DFT results

V_O with added H near the a-HfO2/a-In2O3 interface, within non-crystalline HfO2, 5.4 Å from interface no. 1 by HSE (remark: one site in one model; the defect moves or rebonds away from this site; a lower structure may be missing; the passivant doesn't stay bonded at the defect; includes a wider rearrangement of the stack; not checked against measurements) → binding energy (positive if bound) relative to interstitial H 5.4 Å into the amorphous HfO2 (Fermi level at the VBM of amorphous In2O3) 0.12 eV, binding energy (positive if bound) relative to interstitial H 5.4 Å into the amorphous HfO2 (Fermi level at mid-gap of amorphous In2O3) 0.12 eV, binding energy (positive if bound) relative to interstitial H 5.4 Å into the amorphous HfO2 (Fermi level at the CBM of amorphous In2O3) 0.12 eV